Calculated properties

## monoclinic Sr<sub>2</sub>ZnSbN (P2<sub>1</sub>/m)
r2SCAN + spin-orbit coupling results
valence spin splitting: 0.00 meV
valence spin splitting coefficient α: 0.00 eV Å
conduction spin splitting: 0.00 meV
conduction spin splitting coefficient α: 0.00 eV Å

## Ba2Bi2S5 (C2/m)
r2SCAN + spin-orbit coupling results
valence spin splitting: 0.00 meV
valence spin splitting coefficient α: 0.00 eV Å
conduction spin splitting: 0.00 meV
conduction spin splitting coefficient α: 0.00 eV Å

## rhombohedral Rb<sub>2</sub>U<sub>3</sub>ZrO<sub>12</sub> (R-3m)
r2SCAN + spin-orbit coupling results
valence spin splitting: 0.00 meV
valence spin splitting coefficient α: 0.00 eV Å
conduction spin splitting: 0.00 meV
conduction spin splitting coefficient α: 0.00 eV Å

## LiPbYS3 (C2/m)
r2SCAN + spin-orbit coupling results
valence spin splitting: 0.00 meV
valence spin splitting coefficient α: 0.00 eV Å
conduction spin splitting: 0.00 meV
conduction spin splitting coefficient α: 0.00 eV Å

## rhombohedral CaMgSbI (R-3m)
r2SCAN + spin-orbit coupling results
valence spin splitting: 0.00 meV
valence spin splitting coefficient α: 0.00 eV Å
conduction spin splitting: 0.00 meV
conduction spin splitting coefficient α: 0.00 eV Å

## rhombohedral Ca<sub>3</sub>Cd<sub>3</sub>PdO<sub>8</sub> (R-3m)
r2SCAN + spin-orbit coupling results
valence spin splitting: 0.00 meV
valence spin splitting coefficient α: 0.00 eV Å
conduction spin splitting: 0.00 meV
conduction spin splitting coefficient α: 0.00 eV Å

## triclinic Ag<sub>2</sub>CdZn<sub>3</sub>Ga<sub>2</sub>S<sub>8</sub> (P1)
r2SCAN + spin-orbit coupling results
valence spin splitting: 1 meV
conduction spin splitting: 0.00 meV

## C20H24Cl2N8Ru (I4)
r2SCAN + spin-orbit coupling results
valence spin splitting: 14 meV
valence spin splitting coefficient α: 0.11 eV Å
conduction spin splitting: 3 meV

## orthorhombic Ca<sub>3</sub>GaN<sub>3</sub> (Cmcm)
r2SCAN + spin-orbit coupling results
valence spin splitting: 0.00 meV
valence spin splitting coefficient α: 0.00 eV Å
conduction spin splitting: 0.00 meV
conduction spin splitting coefficient α: 0.00 eV Å

## orthorhombic Li<sub>2</sub>ScReN<sub>4</sub> (I2<sub>1</sub>2<sub>1</sub>2<sub>1</sub>)
r2SCAN + spin-orbit coupling results
valence spin splitting: 0.00 meV
conduction spin splitting: 79 meV

## monoclinic C<sub>6</sub>H<sub>12</sub>F<sub>6</sub>O<sub>8</sub>S<sub>4</sub>Sr (C2/c)
r2SCAN + spin-orbit coupling results
valence spin splitting: 0.00 meV
valence spin splitting coefficient α: 0.00 eV Å
conduction spin splitting: 0.00 meV
conduction spin splitting coefficient α: 0.00 eV Å

## rhombohedral PaHTe<sub>2</sub> (R3m)
r2SCAN + spin-orbit coupling results
valence spin splitting: 58 meV
conduction spin splitting: 56 meV

## tetragonal spinel LiZnNbO4 (P4322)
r2SCAN + spin-orbit coupling results
valence spin splitting: 0.00 meV
conduction spin splitting: 0.00 meV
conduction spin splitting coefficient α: 0.07 eV Å

## tetragonal Ac<sub>2</sub>Ti<sub>2</sub>O<sub>5</sub>S<sub>2</sub> (I4/mmm)
r2SCAN + spin-orbit coupling results
valence spin splitting: 0.00 meV
valence spin splitting coefficient α: 0.00 eV Å
conduction spin splitting: 0.00 meV
conduction spin splitting coefficient α: 0.00 eV Å

## KP2HS6 (C2/c)
r2SCAN + spin-orbit coupling results
valence spin splitting: 0.00 meV
valence spin splitting coefficient α: 0.00 eV Å
conduction spin splitting: 0.00 meV
conduction spin splitting coefficient α: 0.00 eV Å

## monoclinic LiY<sub>2</sub>NbO<sub>6</sub> (P2<sub>1</sub>/c)
r2SCAN + spin-orbit coupling results
valence spin splitting: 0.00 meV
valence spin splitting coefficient α: 0.00 eV Å
conduction spin splitting: 0.00 meV
conduction spin splitting coefficient α: 0.00 eV Å

## monoclinic BaGa<sub>2</sub>TeO<sub>6</sub> (C2/c)
r2SCAN + spin-orbit coupling results
valence spin splitting: 0.00 meV
valence spin splitting coefficient α: 0.00 eV Å
conduction spin splitting: 0.00 meV
conduction spin splitting coefficient α: 0.00 eV Å

## tetragonal Li<sub>2</sub>U<sub>3</sub>V<sub>2</sub>O<sub>15</sub> (I4<sub>1</sub>/amd)
r2SCAN + spin-orbit coupling results
valence spin splitting: 0.00 meV
valence spin splitting coefficient α: 0.00 eV Å
conduction spin splitting: 0.00 meV
conduction spin splitting coefficient α: 0.00 eV Å

## P2Se (Cm)
r2SCAN + spin-orbit coupling results
valence spin splitting: 3 meV
valence spin splitting coefficient α: 0.08 eV Å
conduction spin splitting: 25 meV

## C15H15FN2O3 (P-1)
r2SCAN + spin-orbit coupling results
valence spin splitting: 0.00 meV
valence spin splitting coefficient α: 0.00 eV Å
conduction spin splitting: 0.00 meV
conduction spin splitting coefficient α: 0.00 eV Å

## triclinic C<sub>8</sub>H<sub>14</sub>N<sub>2</sub>O<sub>7</sub> (P-1)
r2SCAN + spin-orbit coupling results
valence spin splitting: 0.00 meV
valence spin splitting coefficient α: 0.00 eV Å
conduction spin splitting: 0.00 meV
conduction spin splitting coefficient α: 0.00 eV Å

## monoclinic BaAg<sub>2</sub>SiTe<sub>3</sub>S (Cm)
r2SCAN + spin-orbit coupling results
valence spin splitting: 8 meV
valence spin splitting coefficient α: 0.23 eV Å
conduction spin splitting: 0.00 meV
conduction spin splitting coefficient α: 0.13 eV Å

## AcCuZnP2 (P3m1)
r2SCAN + spin-orbit coupling results
valence spin splitting: 1 meV
valence spin splitting coefficient α: 0.08 eV Å
conduction spin splitting: 0.00 meV
conduction spin splitting coefficient α: 0.05 eV Å

## monoclinic Cs<sub>2</sub>La<sub>2</sub>HfS<sub>6</sub> (C2/m)
r2SCAN + spin-orbit coupling results
valence spin splitting: 0.00 meV
valence spin splitting coefficient α: 0.00 eV Å
conduction spin splitting: 0.00 meV
conduction spin splitting coefficient α: 0.00 eV Å